{"formula": "Ti2NbGe2", "sg": "P4/mbm", "case": "(100) surface, 13.6 Å film", "xc": "DFT-PBEsol", "work function [eV]": 4.20}
{"formula": "Ti8Nb", "sg": "I4/mmm, no. 139", "case": "(1 1 0) facet, 12.3 Å film", "xc": "DFT (r2SCAN)", "work function [eV]": 4.15}
{"formula": "Y6C2NTe3", "sg": "C2/m, no. 12", "case": "(0 1 0) facet, 16.9 Å film", "xc": "r²SCAN+SOC", "work function [eV]": 3.11}
{"formula": "BaSr2Zn", "case": "(110)-oriented film, about 8 Å thick (on the ordered crystal's own axes), with Ca for the outermost Ba", "xc": "DFT-PBEsol", "work function [eV]": 2.69}
{"formula": "MgNbCo2", "case": "(110) film, about 11 Å thick, with Ag for the outermost Mg", "xc": "DFT (r2SCAN)", "work function [eV]": 4.62}
{"formula": "SrLaAu3", "sg": "Cmcm", "case": "(001) surface, 9.1 Å film", "xc": "hybrid DFT (HSE06)", "work function [eV]": 3.12}
{"formula": "Pd3Au4Cu", "sg": "C2/m, no. 12", "case": "(0 1 0) facet, 6.0 Å film", "xc": "DFT-PBEsol", "work function [eV]": 5.38}
{"formula": "Ca2Pd2Au3", "sg": "C2/m, no. 12", "case": "(1 0 0) facet, 13.4 Å film", "xc": "vdW-DF3-opt1", "work function [eV]": 3.67}
{"formula": "Sc6Zr2O", "sg": "C2/m", "case": "(100) surface, 17.4 Å film", "xc": "hybrid DFT (HSE06)", "work function [eV]": 3.39}
{"formula": "TiMnSb", "sg": "P4/nmm, no. 129", "case": "(0 0 1) facet, 12.1 Å film", "xc": "r²SCAN+rVV10", "work function [eV]": 3.61}
{"formula": "IrNi3CuAl5", "sg": "P4mm, no. 99", "case": "(1 1 0) facet, 6.2 Å film", "xc": "hybrid DFT (HSE06)", "work function [eV]": 4.83}
{"formula": "NbMo2Se4Te2", "case": "free-standing 2D crystal", "xc": "DFT (LDA)", "remark": "doubtful: the cell's symmetry or starting geometry may have kept it from a lower structure", "work function [eV]": 5.37}
{"formula": "YRuSi", "sg": "Pnma, no. 62", "case": "(0 1 0) facet, 6.4 Å film", "xc": "DFT-PBEsol", "work function [eV]": 3.75}
{"formula": "Ni5SnAs2", "sg": "Immm", "case": "(001) surface, 11.1 Å film", "xc": "WC", "work function [eV]": 4.87}
{"formula": "AuO", "sg": "I41/a, no. 88", "case": "(1 1 0) facet, 4.8 Å film", "xc": "DFT (r2SCAN)", "work function [eV]": 6.32}
{"formula": "CaPdGe", "sg": "P21/c, no. 14", "case": "(0 1 0) facet, 11.4 Å film", "xc": "DFT-PBEsol", "work function [eV]": 3.54}
{"formula": "AgIn3", "sg": "P-6m2, no. 187", "case": "(11-20) facet, 8.1 Å film", "xc": "SCAN+rVV10", "remark": "doubtful: the cells may differ in a second way, such as a distortion that only some of them made, so their differences needn't come from the stated change", "work function [eV]": 4.12}
{"formula": "V2Sn2S5Se3", "sg": "Cm", "case": "sheet, 2 layers", "xc": "HSE06+D3(BJ)", "remark": "doubtful: this k-mesh is coarse for a metal", "work function [eV]": 6.51}
{"formula": "Zr6PdSe2", "case": "(10-10)-oriented film, about 13 Å thick (on the ordered crystal's own axes), with Sn for the outermost Zr", "xc": "DFT (r2SCAN)", "work function [eV]": 4.38}
{"formula": "Ti2Pd2Ag", "sg": "P4/mbm, no. 127", "case": "(1 0 0) facet, 11.1 Å film", "xc": "hybrid DFT (HSE06)", "work function [eV]": 3.91}
{"formula": "ZrMnRh2", "sg": "Fm-3m, no. 225", "case": "(1 1 0) facet, 8.9 Å film", "xc": "DFT-PBEsol", "work function [eV]": 4.33}
{"formula": "HfTa3Si2", "sg": "Fmm2, no. 42", "case": "(1 1 0) facet, 4.4 Å film", "xc": "DFT (r2SCAN)", "work function [eV]": 3.98}
{"formula": "CaZn2GaSi", "case": "(100)-oriented film, about 8 Å thick (on the ordered crystal's own axes), with La for the outermost Ca", "xc": "optB88-vdW", "work function [eV]": 3.49}
{"formula": "Ta5WMo6", "sg": "Immm, no. 71", "case": "(0 0 1) facet, 6.8 Å film", "xc": "DFT (r2SCAN)", "work function [eV]": 4.68}